Simulation summary

CdO [P63mc, No. 186] | r2SCAN | G_VRH: 15.89 GPa | isotropic Young's modulus in the Voigt–Reuss–Hill (VRH) scheme: 45.44 GPa | second-order elastic constant C11: 132.8 GPa | second-order elastic constant C12: 105.7 GPa | second-order elastic constant C13: 89.98 GPa | second-order elastic constant C33: 135.3 GPa
BaCa3O4 [C2/m] | PBE (remark: doubtful) | conduction-band effective mass: 0.55 mₑ
ScBiO3 [R3c, No. 161] | mBJ | conduction-band effective mass: 0.70 mₑ
InGaO3 [Cm, No. 8], uniaxial strain ε = -2.4% along [010] | PBE | calculated bandgap energy: 1.18 eV [lab value: unstrained InGaO3 (β-Ga2O3 type, C2/m): band gap = 3.3 eV (approximate)]
SnO, sheet, -1% biaxial strain in its plane | LDA | avg. NN distance rNN: 2.121 Å | distance between the outermost atomic planes: 2.708 Å | shortest O nearest-neighbour distance: 2.121 Å | longest O–neighbour distance in the first coordination sphere: 2.159 Å
AuAlSeTe [R3m, No. 160] | SevenNet-0 (machine-learned potential) | incompressibility: 45 GPa
rutile TiO2 [P42/mnm] | MACE-MPA-0 (machine-learned potential) | incompressibility: 199 GPa [lab value: bulk modulus = 224 GPa (rutile)]
Fe3Co2Ni [P2/m, No. 10], under biaxial strain of +2% in the (100) plane | PBEsol | electronic DOS in a window of about ±0.4 eV centered on the Fermi energy: 0.888 states/eV per atom | spin polarisation near the Fermi level: -62.89 % | largest on-site spin moment: 2.825 μ_B
InLiO [P4/mmm, No. 123], biaxially strained by +1.6% in the (110) plane, cell otherwise fixed | LDA | electronic DOS in a window of about ±0.2 eV centered on the Fermi energy: 0.155 states/eV per atom | energy relative to the unstrained structure: 4.238 meV per atom | average in-plane normal stress (+ tensile, − compressive): 3.594 GPa
GeSn2N4 [I-42d, No. 122], under an applied pressure of 16 GPa | LDA | V/N: 11.5 Å³/atom
FeNiB2 [Imma, No. 74] | PBE | electronic DOS in a window of about ±0.2 eV centered on the Fermi energy: 0.407 states/eV per atom | spin polarisation near the Fermi level: -38.50 % | largest on-site spin moment: 0.839 μ_B
Sn5MgO6 [P4mm, No. 99] | rev-vdW-DF2 | formation energy from the elements: -1.61 eV atom⁻¹
MnAs2O6 [P-31m, No. 162] | SevenNet-0 (machine-learned potential) | V/N: 11.0 Å³/atom
K6SiTe [Pmmm, No. 47] | PBEsol | V/N: 54.1 Å³/atom
SnSb2Se2Te2, 2D slab, +3.2% uniaxial strain along the shortest lattice vector | r2SCAN (remark: doubtful) | E_vac − E_VBM: 4.70 eV
MgSnAs2 [R3m], -3% uniaxial strain along [0001] | PBE | V/N: 28.1 Å³/atom
Zr4MnAs [P4/mcc, No. 124] | PBE | net magnetic moment μ: 0.00 μB/atom
ZrSSe [P3m1, No. 156] | PET-OMat-S+D3(BJ) (machine-learned potential) | G_VRH: 27.09 GPa | isotropic Young's modulus in the Voigt–Reuss–Hill (VRH) scheme: 66.41 GPa | second-order elastic constant C11: 122.0 GPa | second-order elastic constant C12: 29.66 GPa | second-order elastic constant C13: 13.06 GPa | second-order elastic constant C33: 48.86 GPa
In6GaSb7 [R3m] | r2SCAN (remark: doubtful) | electronic DOS in a window of about ±0.4 eV centered on the Fermi energy: 0.032 states/eV per atom
W3MoS6Se2 [Imm2, No. 44] | PBE+D3(BJ) (remark: doubtful) | conduction-band effective mass: 0.58 mₑ
1T-HfS2 [P-3m1, No. 164], under biaxial strain of -2% in the (0001) plane | GW (G₀W₀@PBE) | calculated lowest direct bandgap: 2.699 eV
ZrSiO4 [F-43m, No. 216], constrained to the GeSiO4 lattice | PBE | conduction-band effective mass: 0.67 mₑ
Ga7AlSb8 [Pmm2], -2.4% biaxial strain in the (001) plane, other dimensions held | HSE06@PBE | calculated lowest direct bandgap: 1.074 eV
SnReS3Se [P3m1, No. 156], under an applied pressure of 1.5 GPa | LDA | calculated bandgap energy: 0.00 eV
cubic perovskite CaHfO3 [Pm-3m, No. 221], under an applied pressure of 1.5 GPa | RPBE | conduction-band effective mass: 0.53 mₑ
IrPtO4 [P-3m1, No. 164], under biaxial strain of +1.6% in the (0001) plane | PBE+D3(BJ) (remark: doubtful) | energy relative to the unstrained structure: 8.165 meV per atom
LiAg3 [P63/mmc], +2% biaxial strain in the (0001) plane | PET-OMat-S (machine-learned potential) | energy relative to the unstrained structure: 4.382 meV per atom | average in-plane normal stress (+ tensile, − compressive): 1.999 GPa
SnGe3O8 [Cmmm] | PBE | unit-cell edge length a: 6.419 Å | cell parameter along the b axis: 6.513 Å | cell length c: 5.999 Å | mass per unit volume: 6.152 g/cm3 | avg. NN distance rNN: 1.928 Å
ZrSb2 [Fddd, No. 70], under biaxial strain of -2.25% in the (100) plane | PBE | unit-cell edge length a: 5.741 Å | cell parameter along the b axis: 9.181 Å | cell length c: 10.44 Å | mass per unit volume: 8.084 g/cm3 | avg. NN distance rNN: 3.034 Å | shortest Sb nearest-neighbour distance: 3.034 Å
SrPbTi2O6 [Pmm2, No. 25], under an applied pressure of 16 GPa | HSE06 | calculated lowest direct bandgap: 3.421 eV
Mn3Ru3AsP2 [P-62m] | PBE | DOS at EF: 0.529 states/eV per atom | spin polarisation near the Fermi level: -6.92 % | largest on-site spin moment: 3.436 μ_B
Ge3Si5 [P3m1], +2.25% shear strain between [1-100] and [0001] | PBE0 | calculated bandgap energy: 1.82 eV